Calculated properties

Calculations on the Hf-F pair (Hf(Zr)–F(O)) in monoclinic ZrO₂ (charge 0, spin 1/2, on the O site with 3 Zr at a mean 2.09 Å, about C1 symmetry, nucleus: Zr with 7 O at 2.04 to 2.28 Å, 3.37 Å from the atom with the most spin) with DD-PBE0 on HSE06 geometries (remark: hardly checked against measurements for such a metal; the orbital term is left out, and may be large; the isotropic part lacks core polarization) yield an axial ⁹¹Zr hyperfine coupling b (A∥ = a + 2b) of -1.39 MHz.